Simulation summary

* Nd2O2(O2) (space group C2/m), at T = 300 K: DFT (r2SCAN) frequency below which phonons contribute 50% of κL in 100 nm grains 99 cm^-1, frequency below which phonons contribute 90% of κL in 100 nm grains 203 cm^-1
* KCa12Si4O18(SO4)2F (space group R-3m), at T = 300 K: DFT (r2SCAN) frequency below which phonons contribute 50% of κL in 100 nm grains 72 cm^-1, frequency below which phonons contribute 90% of κL in 100 nm grains 220 cm^-1
* Cu4MnSi2S7 (space group C2), at T = 600 K: DFT (r2SCAN) frequency below which phonons contribute 50% of κL in 100 nm grains 41 cm^-1, frequency below which phonons contribute 90% of κL in 100 nm grains 63 cm^-1
* CdSnAsP (space group Cc), at 300 K: r2SCAN+rVV10 frequency below which phonons contribute 50% of κL in 100 nm grains 46 cm^-1, frequency below which phonons contribute 90% of κL in 100 nm grains 111 cm^-1
* SrHfGe2O7 (space group C2), at T = 600 K: DFT (r2SCAN) frequency below which phonons contribute 50% of κL in 100 nm grains 82 cm^-1, frequency below which phonons contribute 90% of κL in 100 nm grains 303 cm^-1
* Ba3Hf2ZrO9 (space group P-3m1), at T = 300 K: DFT (r2SCAN) frequency below which phonons contribute 50% of κL in 100 nm grains 120 cm^-1, frequency below which phonons contribute 90% of κL in 100 nm grains 303 cm^-1
* Cu3NbSe2S2 (space group Cmm2), at 600 K: DFT (r2SCAN) frequency below which phonons contribute 50% of κL in 100 nm grains 46 cm^-1, frequency below which phonons contribute 90% of κL in 100 nm grains 69 cm^-1
* RbPd2O3 (space group R-3m), at 600 K: DFT (r2SCAN) frequency below which phonons contribute 50% of κL in 100 nm grains 132 cm^-1, frequency below which phonons contribute 90% of κL in 100 nm grains 282 cm^-1
* Zn3In2Se6 (space group R3), at T = 600 K: r2SCAN+rVV10 frequency below which phonons contribute 50% of κL in 100 nm grains 37 cm^-1, frequency below which phonons contribute 90% of κL in 100 nm grains 69 cm^-1
* YIn(PO4)2 (space group I-4m2), at T = 600 K: DFT (r2SCAN) frequency below which phonons contribute 50% of κL in 100 nm grains 92 cm^-1, frequency below which phonons contribute 90% of κL in 100 nm grains 347 cm^-1
* TiSe3 (space group P2_1/m), at T = 300 K: r2SCAN+rVV10 frequency below which phonons contribute 50% of κL in 100 nm grains 68 cm^-1, frequency below which phonons contribute 90% of κL in 100 nm grains 116 cm^-1
* FeTiTe (space group F-43m), at 600 K: DFT (r2SCAN) frequency below which phonons contribute 50% of κL in 100 nm grains 111 cm^-1, frequency below which phonons contribute 90% of κL in 100 nm grains 254 cm^-1
* δ1-LiZnPO4, at T = 600 K: DFT (r2SCAN) frequency below which phonons contribute 50% of κL in 100 nm grains 58 cm^-1, frequency below which phonons contribute 90% of κL in 100 nm grains 102 cm^-1
* Gd3NiAlS7 (space group P63), at 600 K: DFT (r2SCAN) frequency below which phonons contribute 50% of κL in 100 nm grains 39 cm^-1, frequency below which phonons contribute 90% of κL in 100 nm grains 100 cm^-1
* Ca3MnN3 (space group Cmcm), at 600 K: DFT (r2SCAN) frequency below which phonons contribute 50% of κL in 100 nm grains 108 cm^-1, frequency below which phonons contribute 90% of κL in 100 nm grains 247 cm^-1
* MgCrF6 (space group R-3), at 300 K: r2SCAN+U frequency below which phonons contribute 50% of κL in 100 nm grains 89 cm^-1, frequency below which phonons contribute 90% of κL in 100 nm grains 322 cm^-1